First-principles data

Within r2SCAN+rVV10, 2,2,6,6-tetramethyl-3,5-heptanedione (enol) adsorbed on bare Ru(0001) (molecularly adsorbed at 0.63 per nm²) is found to have a shortest bond from adsorbate O to surface Ru of 2.03 Å, a shortest bond from adsorbate C to surface Ru of 2.14 Å, a shortest bond from adsorbate H to surface Ru of 2.02 Å, a largest change in C-O bond length on adsorption of 0.135 Å, a largest change in C-C bond length on adsorption of 0.080 Å and a largest change in C-H bond length on adsorption of 0.030 Å.